Calculated properties

DFT-r2SCAN run on Ag₅Mg₄Na (space group P4/mmm), (001) surface finished: work function = 2.11 eV
DFT-r2SCAN run on Nb₂ZrC₃ (space group Immm), (010) surface finished: work function = 3.41 eV